With SOGGA11, we obtain for Ca2MnPd9 [P4/mmm] a DOS near E_F (about ±0.4 eV) of 0.849 states/eV per atom, a spin polarization near the Fermi level of -0.05 % and a largest local magnetic moment (spin contribution) of 3.845 Bohr magnetons.

Calculations on ordered Ta0.75Nb0.25Pd2 [#71] with r2SCAN+SOC yield a DOS near E_F (about ±0.4 eV) of 0.508 states/eV per atom.